DFT (PBEsol) run on Ir (Fm-3m), step running along the [011] direction on the (100) facet, obtained from the unreconstructed stepped (7 -1 1) surface with single-layer steps and 9.5 Å terraces finished: reduction in step energy per period due to relaxation = 94 meV, total coordination deficit per step period relative to the terraces (r_cut = 3.25 Å) = 1, period along the step edge = 2.71 Å, step height h = 1.92 Å
DFT (PBEsol) run on AlRu (Pm-3m), [011]-oriented step edge on the aluminum-terminated (100) face, unreconstructed, stoichiometric single-layer step, from vicinal (6 -1 1) with terrace width 12.6 Å, most stable edge termination in PBEsol at midpoint chemical potentials, its lowest-coordinated atom being 6-fold coordinated Al finished: reduction in step energy per period due to relaxation = -137 meV, total coordination deficit per step period relative to the terraces (r_cut = 3.09 Å) = 6, period along the step edge = 4.21 Å, step height h = 2.98 Å
DFT (PBEsol) run on NiSi₂, open [11-2] step on the (111) surface, CaF2 structure, single-trilayer step on unreconstructed (132) vicinal, complete Si/Ni/Si terraces of width 7.6 Å, next-to-lowest-energy PBEsol edge termination at the center of the chemical potential window, 5-coordinate Si as its least coordinated site, 1 additional Si per edge repeat compared with bulk plus terraces finished: reduction in step energy per period due to relaxation = 319 meV, total coordination deficit per step period relative to the terraces (r_cut = 2.80 Å) = 4, period along the step edge = 6.60 Å, step height h = 3.11 Å